First-principles data

Q: What does DFT (r2SCAN) give for an O vacancy with added N near the interface of amorphous SiO2 on amorphous InGaZnO4 (model 2) (1.7 Å into the amorphous SiO2 from interface 1) (remark: one site in one model; includes a wider rearrangement of the stack; not checked against measurements)?
A: The binding energy with respect to atomic N (positive = exothermic binding), q = +2 → +2 is 3.49 eV, the N binding energy with EF at the valence band edge of a-InGaZnO4 (free-atom reference, positive = bound) is 3.49 eV and the binding energy with respect to atomic N (positive = exothermic binding) at EF = EV + Eg/2 of amorphous InGaZnO4 is 4.41 eV.